Formula	Symmetry	System	Theory	Average outward displacement of the defect's nearest neighbors [Å]	Displacement d_max of the most displaced host atom [Å]
rhombohedral Ta4C3	R3m	neutral missing Ta atom (site 2 of 4), supercell of 28 atoms	DFT-PBE	-0.014	0.085
B2 AlIr	Pm-3m	neutral Ir-on-Al antisite, 32-atom cell	DFT-PBE	0.053	0.053